First-principles data

compound & space group & case & functional & remark & result \\
\hline
monoclinic HfO₂ & P2₁/c & magnesium–lithium defect pair (Mg_{Hf}–Liᵢ) & HSE06 & the host may rearrange around Mg_Hf–Li_i(+1); shallow levels aren't counted & highest stable charge 1 e \\
Cu₃Sb₀.₇₅Fe₀.₂₅S₄ & I4̄2m & randomly mixed alloy & r2SCAN & - & formation energy -0.34 eV per atom \\
zinc-blende InP & F-43m & interstitial H & r2SCAN & - & transition level above valence band (+1/-1) 1.03 eV \\
ZnGa₂SiAs₄ & I4̄2m & silicon-site aluminum (Al_{Si}) & r2SCAN with HSE06 band edges & - & transition level above valence band (0/-1) 0.02 eV; transition level below conduction band (0/-1) 1.66 eV \\